Computed values

Compound, Symmetry, Case, Method, Result
Ca3Y3ScAl6Sn3O24, R-3c, neutral O vacancy, r2SCAN+rVV10, net magnetic moment of the vacancy supercell relative to the pristine supercell 0.00 Bohr magnetons
Sc₄NbGe₃ (112), #140, -, DFT (LDA), E_surf 1.82 J/m^2